Computed values

When Pd2Se3 (space group No. 63) is calculated with rev-vdW-DF2 (remark: doubtful: the gap is so narrow that the bands may be crossed or inverted), the theoretical electronic band gap is 0.06 eV.

When Fe2Rh8Zn2SnPb3 (space group I4/mmm) is calculated with HSE12s, the theoretical electronic band gap is 0.00 eV.